Ru (#194), freestanding 1.07-nm-thick (0001)-oriented thin film, thickness: 5 atomic layers, top-side adsorbate: ordered Cl at 7.9 atoms/nm², temperature: 300 K, transport direction: [1-100]
functional: r2SCAN
remark: not checked against measurements; the adsorbed atoms are so close that they probably repel and overlap
ballistic conductance normalised to width: 19.9 G₀/nm
ballistic Landauer conductance per cross-sectional area G/A: 1.45 ×10¹⁵ S/m²
conductance per unit cross section relative to bulk in the ballistic limit: 1.03
conductivity normalised by its bulk value at the same constant τ: 0.764
ballistic conductance normalised by that of the bare film for the same transport direction: 0.834

B4 zinc oxide, B substitutional on Zn, +1 charge state, 1 × 10²⁰ defects per cm³, excluding scattering by free carriers, isotropic average
functional: PBEsol (partly with r2SCAN force constants) + T-matrix and Boltzmann transport
remark: the same calculation in r2SCAN missed its lab check on dopants that give free carriers; the defect's scattering is probably a little low
LTC at 300 K with a 20 nm boundary MFP: 8.62 W m⁻¹ K⁻¹
LTC at 300 K with a 100 nm boundary MFP: 15.8 W m⁻¹ K⁻¹
LTC at 300 K with a 1000 nm boundary MFP: 25.4 W m⁻¹ K⁻¹

monoclinic P21/c ZrO2 with 6.25% cation-site Ca doping and 3.12% of O sites vacant for charge compensation, epitaxially strained to the (001) plane of the polar phase at -2% biaxial strain, in its own lowest-energy orientation, single Zr30Ca2O62 SQS
functional: HSE06 on r2SCAN+rVV10 geometries
remark: not checked against measurements; the monoclinic phase is strongly distorted
calculated band gap (counting any defect levels): 5.08 eV

reaction CoO(tmeda)* → Co(tmeda)* + O* on Co(0001), tmeda: tetramethylethylenediamine
functional: optB88-vdW//rev-vdW-DF2
remark: this method puts whole depositions too far uphill
surface reaction energy ΔE, each adsorbate in its own cell: -0.06 eV

Nd-substituted AlN in the zinc blende structure, with a Nd cation site fraction of 16.7%, stress-free, Al40Nd8N48 SQS supercell, one configuration
functional: r2SCAN+rVV10
average AIM (Bader) charge of Al: 2.48 e
average AIM (Bader) charge of Nd: 1.82 e
average AIM (Bader) charge of N: -2.37 e

amorphous InGaO_x (In/Ga = 2/1), O atom (neighbours Ga at 1.87 Å (which has 4 O), Ga at 1.88 Å (3 O), Ga at 2.10 Å (6 O); 2.67 Å from the defect) at an O vacancy (charge +1; the missing O was bonded to 2 In and 2 Ga; nearest metals Ga at 1.8 Å, In at 2.5 Å, Ga at 2.6 Å, In at 2.8 Å and Ga at 3.4 Å)
functional: r2SCAN
remark: a learned potential made the glass; it may ionize in a larger cell; this form is never the stable one in HSE06
s-orbital spin population in the atom's PAW sphere: 0.009 electrons
np↑ − np↓ within the atomic PAW sphere: 0.059 electrons

reaction Mo(CH2CHCH2)Cp(CO)2* → Mo(CH2CHCH2)(CO)2* + (Cp)* on Mo(321)
functional: harmonic transition-state theory on r2SCAN+rVV10//rev-vdW-DF2
remark: the same calculation in rev-vdW-DF2 missed its lab check on barriers; the barrier may be far too high, as the path may not begin at the reactant's lowest pose
log10(kf/s⁻¹) at 200 °C: 2.1
log10(kf/s⁻¹) at 300 °C: 4.3
log10(kf/s⁻¹) at 400 °C: 5.8
log10 of the backward rate constant in site⁻¹ s⁻¹ at 300 °C and unit coverages: -11.0
common logarithm of the reaction probability per molecule striking the surface from the gas at 300 °C: 0.0

gas-phase dissociative ionization e⁻ + Nb(O)Me2 → NbMe2⁺ + O + 2 e⁻
functional: ωB97M-V//ωB97X-D3(BJ)
remark: not checked against measurements
thermochemical threshold at 0 K: 14.30 eV

amorphous Si3N4 with 4.3 NH2 and 4.3 NH per nm², reaction N-H* + Ru(EtCp)(dmpd) → N-Ru(EtCp)* + Hdmpd (Ru(EtCp)(dmpd) = (2,4-dimethylpentadienyl)(ethylcyclopentadienyl)ruthenium) at a full inhibitor layer of acetylacetone (enol) (bound by Hacac + NH2* → C5H7O2* + NH3; 3.4 per nm²), 1.16 nm² cell
functional: HSE06-D3(BJ)//r2SCAN+rVV10
remark: not checked against measurements; from a constrained structure, not a true saddle; its edge-sharing tetrahedra may be unusually reactive; one patch of a glass that a learned potential made; other bonds change too; the slab has a lower form
ΔETS (vs. separated reactants): 5.76 eV
barrier height measured from the adsorbed state: 6.51 eV
transition-state energy difference between the inhibited and uninhibited surfaces (inhibited − uninhibited, each at its best site): 5.52 eV

Pt2CuIn (P4/mmm)
functional: r2SCAN + spin-orbit coupling + Boltzmann transport
remark: the same calculation in r2SCAN missed its lab check
ρph along the a axis at 673 K: 23.5 uOhm cm
c-axis phonon-limited resistivity at 673 K: 13.7 uOhm cm
direction-averaged phonon-limited resistivity at 673 K: 19.0 uOhm cm

gas-phase EI fragmentation InCl3(OH2) + e⁻ → [InCl2(OH2)]⁺ + Cl + 2e⁻
functional: B2GP-PLYP-D3(BJ)//ωB97X-D3(BJ)
remark: not checked against measurements
thermochemical threshold at 0 K: 11.05 eV

amorphous InGaZnO4 generated with a cooling rate of 270 K/ps, In atom (bonded to 6 O; 2.84 Å from the defect) at interstitial H (charge +1; as a hydroxyl; nearest metals Zn at 2.5 Å, In at 2.8 Å, In at 2.8 Å, Ga at 3.0 Å and In at 3.1 Å)
functional: LAK on r2SCAN geometries
remark: such values missed their lab check, which had only other elements; a learned potential made the glass; the sign means little, as η is near 1
indium-115 quadrupolar coupling C_Q: 119 MHz